Crystal; Space group; System; Functional; Remark; Result
heavily doped GaAs (F-43m) with 1.56% substitution of Ga by Zr ([Zr] = 3.4×10²⁰ cm⁻³); -; periodic arrangement of neutral dopant atoms, cell size and shape as in the undoped r2SCAN bulk; r2SCAN; "the same calculation in HSE06 missed its lab check; dopant states pin the Fermi level, so the carrier count is an estimate"; optical effective mass change with SOC relative to the value without SOC (undoped host, rigid bands, equal electron count) 0.0 %
β-PbF2(111); -; reaction Pb* + 2 F* + 2 pyridine(g) → Pb vacancy + PbF2(py)2(g) (py = pyridine) at a top Pb atom (originally bonded to 7 F), 1.35 nm² cell; HSE06-D3(BJ)//r2SCAN+rVV10; "not checked against measurements; the vacancy's form may be peculiar to r2SCAN+rVV10"; ΔE_rxn per atom removed (overall reaction) 1.72 eV
zinc-blende GaAs; F-43m; Cr on Ga's site, neutral, 3 unpaired electrons, 1e20 defects/cm³; PBEsol (partly with r2SCAN force constants) + T-matrix and Boltzmann transport; "the same calculation in r2SCAN missed its lab check; leaves out scattering by the defect's spin or reorientation; rough, as its electronic state depends on the k-points"; "decrease in the lattice contribution to the thermal conductivity at 300 K 59 %; extra thermal resistivity at T = 300 K 40 m K/kW"
MoO2Br2* → MoO2Br* + Br* on Mo-precovered, Si-terminated Mo3Si(110) (17.7 Mo/nm²); -; lateral cell area: 1.35 nm²; rev-vdW-DF2; -; "TS Mo···Br distance (bond cleavage) 3.18 angstrom; ν‡ (magnitude of the imaginary frequency, fixed slab) 46 cm-1; transition-state net Bader charge of the adsorbate -2.18 e; ZPE correction to Ea,fwd -0.01 eV"
zirconium; P6_3/mmc, No. 194; Ga impurity; RPBE on r2SCAN geometries; the same calculation in r2SCAN missed its lab check on differences between solutes; equilibrium activation energy for diffusion by the vacancy mechanism, relative to its most stable site 2.83 eV
hydroxylated (0001) surface of wurtzite ZnO with 5.6 bridging OH groups per nm²; -; "surface Zn atom (bonded to 4 O; 1.4 Å below the adsorbate-free surface's top heavy atom; one of 3 alike) beside intact adsorbed SiMe2(NMe2)2, areal coverage of 0.92 per square nanometer"; PBEsol ΔSCF on r2SCAN+rVV10 geometries; "its lab check passed, but had no case like this; the slab has an unscreened polarization field; the slab's own field lowers the top's lines by roughly 0.2 eV against the substrate's; a bond of the surface opens"; Zn 2p3/2 chemical shift referenced to the substrate's own Zn 2p3/2 line 0.17 eV
aqueous cleavage of the Ti-N bond of Ti(OOH)(OH)2-NHTi(OH)3 (a cluster model of titanium nitride in peroxide) by acid hydrolysis with H3O⁺; -; explicit solvation by 3 extra waters, 1 molar etchant, hydrolytic mechanism; ωB97M-V/SMD//B3LYP-D4; "this method missed its lab check; includes the metal's uptake of water; the metal may hold too few waters; forms with a further bridge, which can be much lower, were left out"; "electronic energy of the reactant complex relative to the isolated reactants -116.9 kJ/mol; electronic energy of the Ti–N bond-breaking TS with respect to the isolated reactants -85.5 kJ/mol; product complex (PC) electronic energy relative to infinitely separated reactants -192.3 kJ/mol"
the reactant complex of the gas-phase oxidative addition CuCl + HBr → CuHBrCl; -; singlet; ωB97M-V//ωB97X-D3(BJ); not checked against measurements; enthalpy relative to the separated reactants at 298 K -81.0 kJ/mol
amorphous In-Ga-Zn oxide (In:Ga:Zn = 1:4:1); -; "O atom (bonded to 1 In and 2 Ga; 2.76 Å from the defect) at an O vacancy holding one H (charge +1; as H on metal; the missing O was bonded to 1 In, 2 Ga and 1 Zn; nearest metals Ga at 1.8 Å, In at 2.3 Å, Ga at 2.8 Å, Zn at 2.9 Å and Zn at 3.2 Å)"; HSE06 on r2SCAN geometries; "such values missed their lab check; a learned potential made the glass"; ¹⁷O NMR quadrupolar coupling parameter C_Q -3.49 MHz
2H-MoSe2 (P63/mmc) with I on 6.25% of the Se sites (2.0×10²¹ cm⁻³); -; bulk layered crystal, periodic array of neutral dopants, at the undoped r2SCAN+rVV10 lattice, no spin-orbit coupling; TASK on r2SCAN+rVV10 geometries; not checked against measurements; "energy of the conduction-band valley at fractional position 0.25 along the K→H line relative to the conduction-band minimum, undoped host 0.032 eV; variation with doping of Ec − E_CBM for the valley at 0.25 of the way from K to H 0.267 eV; Ev − Ev,K (undoped host) 0.330 eV; variation with doping of the valence-band valley depth at K below the VB maximum -0.017 eV"
clean Cu(110) surface; -; "band of the umbrella of CH3 bonded to N (mixed with the antisymmetric deformation of CH3 bonded to Si; 2 modes per cell) at the reacting site after the step SiMe3(NMe2) → SiMe3* + NMe2*, A_cell = 1.1 nm²"; r2SCAN+rVV10; "such values missed their lab check in r2SCAN+rVV10; the product may have lower forms"; "lower end of the band's harmonic frequency range 1403 cm-1; harmonic wave number of the uppermost mode in the band 1426 cm-1"
reaction Ir(hfac)(CO)2(g) + chd(g) → Ir(s) + 7/6 C6H6(g) + 2 CF3CHO(g) + 2 CO(g); -; chd: 1,3-cyclohexadiene, hfac: hexafluoroacetylacetonate; rev-vdW-DF2; this method missed its lab check, putting depositions too far uphill; "ΔE_rxn (electronic) 1.81 eV; free energy change of the reaction at 200 °C, 1 bar of each gas -0.92 eV; free energy change of the reaction at 300 °C, 1 bar of each gas -1.43 eV; free energy change of the reaction at 400 °C, 1 bar of each gas -1.94 eV"
the reaction MoF6* → MoF5* + F* on Si-terminated tetragonal MoSi2(112) precovered with 14.5 F per nm²; -; 1.24 nm² cell; RPBE//rev-vdW-DF2; "the layer has a lower arrangement that the search missed; the surface itself rearranges; counts from the reactant's rearranged layer; the top may be too high, as its layer is in a higher form than the reactant's; may include a further rebuilding of the surface; no saddle was found on the path; it binds differently on the clean surface; the clean surface's value is doubtful"; highest energy along the proposed pathway minus the clean-surface value, both relative to the gas phase 2.18 eV
fluorinated (-111)-oriented surface of monoclinic-phase HfO2 with fluorine at 18.3 atoms per square nanometre; -; one impact of a neutral 25 eV Xe atom, perpendicular incidence, target point 0.1 Å from the highest Hf, line 0.54 Å from F lying 1.8 Å above the top and 0.10 Å from Hf lying at the top, substrate at 0 K; r2SCAN+rVV10 on r2SCAN geometries; "not checked against measurements; one trajectory, not a mean"; net energy change of the relaxed slab plus any departed species at rest, relative to the pristine slab and the free projectile 1.28 eV
bare RuAl(110); -; ordered monolayer of the phosphonic acid C11H25O4P (R-PO(OH)2 → RPO3H* + ½ H2, R = 11-hydroxyundecyl), 3.19 molecules per nm², 2 per cell; optB88-vdW on rev-vdW-DF2 geometries; "not checked against measurements; r2SCAN+rVV10's magnetism here may be an artefact"; average reaction energy per adsorbate (uncoated surface and gas as reference, negative = favourable) -3.41 eV
rutile SnO2; P42/mnm; Sb on Sn's site next to a vacancy of Sn, charge -2, spin 1/2, about C1 symmetry; r2SCAN on HSE06 geometries; not fully relaxed; "sum of O atomic spin populations 1.02 electrons; sum of Sb atomic spin populations 0.00 electrons; sum of Sn atomic spin populations -0.02 electrons"
otherwise H-covered Si(110); -; "band of the rock of CH3 bonded to Ga (the 2nd highest in wavenumber of 3 such; 2 modes per cell) at the reacting site after the step Ga(CH3)3(g) → Ga(CH3)2* + CH3* (at two bonded surface atoms (bare Si and bare Si)), 1.3 nm² cell"; r2SCAN+rVV10; the product may have lower forms; "intensity-weighted average harmonic wavenumber 693 cm-1; harmonic frequency with H replaced by D 535 cm-1"
InN (space group P63mc) doped with 2.0×10²¹ cm⁻³ Ge (6.25% of the In sublattice); -; periodically repeated neutral dopants, lattice constants fixed at the undoped r2SCAN values, no SOC; TASK on r2SCAN geometries; the same calculation in HSE06 missed its lab check; calculated doping-induced band gap change between the host-like band edges -0.224 eV
initially bare Rh(100), after adsorbing 10.5 F per nm²; -; reaction F(g) → F(surface), 1.15 nm² cell; rev-vdW-DF2//r2SCAN+rVV10; r2SCAN+rVV10 missed its lab check; avg. reaction energy, zero to current coverage -3.82 eV
structurally distorted (100)-oriented cubic TaN with a bare surface; -; "C atom (bonded to 2 H and 2 C; 2.7 Å above the adsorbate-free surface's top heavy atom) of intact adsorbed BuSH, areal coverage of 0.65 per square nanometer"; r2SCAN+rVV10; "the thin slab distorts; the surface is metastable, as it has a lower form"; "min. C-H bond distance 1.10 angstrom; longest C–H bond length 1.11 angstrom; length of the C–C bond 1.52 angstrom"
cubic diamond (carbon); -; chlorine substitutional, total magnetic moment 2 μB for q = -1 and 1 μB for q = -2; DD-r2SCAN; -; "(-/2-) defect level above the top of the valence band 5.46 eV; (-/2-) defect level below the bottom of the conduction band 0.13 eV"
the aqueous half-reaction [WO2Cl2(OH)(H2O)]⁻ + e⁻ ⇌ [WOCl2(OH)3]²⁻; -; -; PBE0-D3(BJ)/SMD//B3LYP-D4 with no outer waters and a literature proton hydration energy; "the same calculation in ωB97M-V/SMD missed its lab check; the method's mean absolute error on like measurements is 0.38 V"; standard reduction potential vs. SHE -0.91 V
I in place of one Si atom 2.6 Å below the Si/Ti-terminated Ti5Si3(0001) surface; -; -; BEEF-vdW on rescaled rev-vdW-DF2 geometries; the same calculation in rev-vdW-DF2 missed its lab check on pure metals; energy to replace one silicon atom with iodine, referred to gaseous HI less half a molecule of H2 and to solid silicon 2.65 eV
wurtzite-type Ga0.67Sc0.33N(0001) capacitor with C-terminated TiC(111) electrodes at zero bias; -; film thickness 8 cation layers, ordered zigzag chains of the minor cation, B1-TiC constrained to the film's in-plane lattice, one domain; r2SCAN+rVV10; not checked against measurements; avg. out-of-plane polar cation–anion offset (bulk) 0.58 angstrom